Within PBEsol, CsRbCd2SbBi (Pma2, #28) (2 + 2 superlattice) is found to have a formation enthalpy of -0.36 eV/atom. Al2AgS3Br (Cm, #8) was studied in MS2 (remark: doubtful: it includes the strain energy of another functional's geometry), where its formation enthalpy equals -0.99 eV/atom. RhNiCs2S4 (P2/m, #10) (1 + 1 superlattice) was studied in HSE06, where its formation enthalpy equals -0.76 eV/atom. Within GAM, ordered Nb2Te2Se0.5S0.5 (P2/m, #10) (2 + 2 superlattice) (remark: doubtful: it includes the strain energy of another functional's geometry) is found to have a formation enthalpy of -0.20 eV/atom. ordered RhAl0.5In0.5 (Fm-3m, #225) (1 + 1 superlattice) was studied in PBEsol, where its formation enthalpy equals -0.67 eV/atom. Ni4FeMnSi2 (P4/mmm, #123) was studied in mBEEF (remark: doubtful: it includes the strain energy of another functional's geometry), where its formation enthalpy equals -0.38 eV/atom. Within PBEsol, ordered TiSi0.5Ge0.5 (P2_1/c, #14) (2 + 2 superlattice) is found to have a formation enthalpy of -0.75 eV/atom. Within MS1, ordered PbCd0.5Hg0.5S1.5Se0.5 (R3m, #160) (1 + 1 superlattice) (remark: doubtful: it includes the strain energy of another functional's geometry) is found to have a formation enthalpy of -0.33 eV/atom.